HSE06+D3(BJ) run on AlB₃N₄ in R3m, rhombohedral finished: theoretical E_gap = 4.2 eV